First-principles data

a (100)-oriented tetragonal Sn₂BeMgAs₄ surface (No. 82) (8.7 Å thin film) was studied in HISS, where its ionisation energy equals 4.97 eV.
Within rMS-RPBEl, a sheet of TeAsI (P21/m) (2 layers) is found to have an ionisation energy of 5.32 eV.
Within rev-vdW-DF2, a (100)-oriented orthorhombic Zn₄CdSeTe₄ surface (No. 44) (4.3 Å thin film) is found to have an ionisation energy of 5.50 eV.
Within DFT-PBEsol, a (110)-oriented orthorhombic Bi₂MgSr₂ surface (No. 36) (18.8 Å thin film) is found to have an ionisation energy of 3.00 eV.